Calculated properties

Calculations on tetragonal Li3AgBe4P4 in No. 107 with GGA-PBE yield a lattice parameter along the a axis of 5.136 angstrom and a lattice constant c of 12.30 angstrom.